Crystal	Symmetry	Case	Method	Remark	Result
Rh(cod)Cp adsorbed on Rh(211) precovered with 7.9 NH per nm²	-	1.78 nm² cell, cod: 1,5-cyclooctadiene	rev-vdW-DF2	this method missed its lab check on clean surfaces; it binds differently on the clean surface	coverage-induced change in adsorption energy from the clean surface (positive if weaker) 2.15 eV
molecular N2 trapped interstitially in an amorphous In/Ga/Zn oxide, In:Ga:Zn = 2:1:1	-	at a site beside a void where it rests at charge 0 as an N2 molecule, with N bonded to In at 2.51 Å, and N bonded to Zn at 2.38 Å, In at 2.62 Å, Fermi level at the conduction band minimum, against N2 gas	DD-PBE0	a learned potential made the glass; not checked against measurements; without dispersion; one site in one model	defect formation energy E^f[X^q] for q = 0 1.60 eV
hawleyite (cadmium monosulfide)	-	Ca_Cd, best-case growth conditions for incorporation, μ_Ca = -3.28 eV and μ_Cd = 0 eV with the elemental standard states as zero	r2SCAN with HSE06 band edges	not checked against measurements	defect formation energy at the valence band maximum (q = +2) 1.34 eV; defect formation energy at the valence band maximum (q = 0) 0.78 eV; energy of defect formation with the Fermi level at the gap centre 0.78 eV
a free-standing (111) film of 6 cation layers cut from polar orthorhombic (Pca21) ZrO2	-	polar axis c, with 1 × (OH⁻ added on the positive face and H⁺ added on the negative face), doped with 1 Sr for Zr and 1 O vacancy per 46 Å² cell, dopants in the outermost cation layer at the polarization's negative face	r2SCAN on r2SCAN+rVV10 geometries	not checked against measurements; includes a lasting rearrangement of the host; sensitive to the arrangement of H	change in the vacuum level difference across the slab relative to the undoped slab (positively polarised face minus negatively polarised face) 0.78 eV
amorphous In-Ga-O with In:Ga = 1:2	-	Ga atom (with a share of the trapped electrons; neighbours O at 1.82, 1.98 and 1.99 Å; nearest metal Ga at 2.42 Å; 1.44 Å from the defect) at an O vacancy (charge 0; the missing O was bonded to 3 Ga; nearest metals Ga at 1.4 Å, Ga at 1.6 Å, Ga at 2.3 Å, In at 3.2 Å and In at 3.7 Å)	LAK ΔSCF on r2SCAN geometries	not checked against measurements; a learned potential made the glass; includes a lasting rearrangement of the glass	Ga 2p BE shift vs. mean Ga BE of the defect-free film -0.60 eV
Sc substitutional at the S site of freestanding single-layer 2H-WS2	-	-	DFT-HSE06	such sites, shapes and spins missed their lab check	d_min(Sc–W) in charge state +1 2.64 Å; Bader partial charge on the Sc atom, cell charge +1 1.54 e; net spin magnetic moment (q = 0) 1 Bohr magnetons; d_min(Sc–W) in charge state 0 2.74 Å; Bader partial charge on the Sc atom, cell charge 0 1.46 e; net spin magnetic moment (q = -1) 0.0 Bohr magnetons
alpha-quartz germanium(IV) oxide	P3_121	Mg_Ge, most stable geometry for each charge state	DFT-HSE06	the supercell may bias an open shell's anisotropy; not checked against measurements	P_min (q = -1, E_F at VBM), lowest principal value of the elastic dipole tensor P_ij (P > 0 for expansion) -1.0 eV; intermediate principal component of the defect elastic dipole in charge state -1, Fermi energy at the valence-band maximum, positive for a defect that expands the host 1.2 eV; largest principal value of the elastic dipole tensor in charge state -1 with the Fermi level at the VBM (positive for lattice expansion) 5.9 eV
the aqueous cleavage of the Si-O bond of Si(OH)F2-OSiH3 (a cluster model of SiO2) by HF	-	6 further explicit waters, etchant at 1 mol/L, associative path	ωB97M-V/SMD//B3LYP-D4	this method missed its lab check; in ωB97M-V/SMD it lies below a neighboring minimum, so is no barrier from that side	ΔG(separated reactants → TS2) at 25 °C (H transfer) 27.0 kJ/mol
formation of Al(CH3CH(CH2)CH3)2* and Cl* from Al(CH3CH(CH2)CH3)2Cl* on the Ni2Al3(10-11) slab terminated by Al atoms	-	-	r2SCAN+rVV10//rev-vdW-DF2	this method puts whole depositions too far uphill	ΔE_rxn (species adsorbed separately) -0.28 eV
monoclinic HfO2 (-111) surface after fluorination (18.3 × 10¹⁴ F atoms/cm²)	-	surface Hf atom (bonded to 4 O and 4 F; 2.4 Å below the adsorbate-free surface's top heavy atom; one of 3 alike) beside intact adsorbed Ta(NMe2)5, adsorbed at a surface density of 0.76 × 10¹⁴ per cm²	r2SCAN+rVV10	the surface is metastable, as it has a lower form; a bond of the surface opens	shortest Hf–O bond 1.98 Å; longest Hf-O bond distance 2.26 Å; shortest Hf–F bond 2.10 Å; longest Hf-F bond distance 2.57 Å
*CH3C(CH2)(CH3)N → *CH3C(CH2)CH3 + *N on Mo(110) predosed with boron to 23.2 atoms nm⁻²	-	slab cell with a surface area of 1.12 nm²	optB88-vdW//rev-vdW-DF2	not checked against measurements	ΔE_rxn (species adsorbed separately) -0.28 eV
uncovered (111) face of aluminum	-	surface Al atom (bonded to 7 Al, and to O of the adsorbate; 0.3 Å above the adsorbate-free surface's top heavy atom) beside intact adsorbed RuO4, adsorbed at a surface density of 0.91 × 10¹⁴ per cm²	r2SCAN on r2SCAN+rVV10 geometries	at best metastable, as a reacted form is lower	net Bader charge of the aluminum atom in the ground state 0.87 e; final-state Bader charge of Al, including the core-hole charge -0.31 e